{"formula": "gaseous ZnCl(dmp)", "case": "name: chloro(3-dimethylaminopropyl)zinc", "xc": "G0W0@ωB97X-D3(BJ)//ωB97X-D3(BJ)", "remark": "not checked against measurements", "EB of occupied level 20 (numbered from the HOMO, degenerate levels grouped) [eV]": 23.2, "EB of occupied level 21 (numbered from the HOMO, degenerate levels grouped) [eV]": 23.7, "EB of occupied level 22 (numbered from the HOMO, degenerate levels grouped) [eV]": 24.9, "EB of occupied level 23 (numbered from the HOMO, degenerate levels grouped) [eV]": 29.5}
{"formula": "gaseous As(NH2)(NHtBu)2", "case": "name: aminobis(tert-butylamino)arsine", "xc": "G0W0@ωB97X-D3(BJ)//ωB97X-D3(BJ)", "remark": "not checked against measurements", "EB of occupied level 20 (numbered from the HOMO, degenerate levels grouped) [eV]": 22.3, "EB of occupied level 21 (numbered from the HOMO, degenerate levels grouped) [eV]": 24.0, "EB of occupied level 22 (numbered from the HOMO, degenerate levels grouped) [eV]": 26.3, "EB of occupied level 23 (numbered from the HOMO, degenerate levels grouped) [eV]": 27.1, "EB of occupied level 24 (numbered from the HOMO, degenerate levels grouped) [eV]": 27.6}
{"formula": "gaseous Zn(OtBu)2", "case": "name: bis(tert-butoxo)zinc", "xc": "G0W0@ωB97X-D3(BJ)//ωB97X-D3(BJ)", "remark": "not checked against measurements", "EB of occupied level 20 (numbered from the HOMO, degenerate levels grouped) [eV]": 22.4, "EB of occupied level 21 (numbered from the HOMO, degenerate levels grouped) [eV]": 24.7, "EB of occupied level 22 (numbered from the HOMO, degenerate levels grouped) [eV]": 29.7}
{"formula": "gaseous ZnEt(NEt2)", "case": "name: (diethylamido)(ethyl)zinc", "xc": "G0W0@ωB97X-D3(BJ)//ωB97X-D3(BJ)", "remark": "not checked against measurements", "EB of occupied level 20 (numbered from the HOMO, degenerate levels grouped) [eV]": 22.8, "EB of occupied level 21 (numbered from the HOMO, degenerate levels grouped) [eV]": 23.6, "EB of occupied level 22 (numbered from the HOMO, degenerate levels grouped) [eV]": 24.4, "EB of occupied level 23 (numbered from the HOMO, degenerate levels grouped) [eV]": 27.0}